Computed values

α-GaN, +2.4% uniaxial deformation along [1-100], cell otherwise fixed by PBEsol -> mean distance to the nearest neighbour 1.960 Å, shortest distance from Ga to its first shell of neighbours 1.960 Å, longest distance from Ga to its first shell of neighbours 1.968 Å